Computed values

- Al1 La2 O6 Sc1 [P-6m2]: SOGGA heat of formation -2.9 eV/atom
- U3ReO12 [Im-3m]: DFT-r2SCAN heat of formation -2.8 eV/atom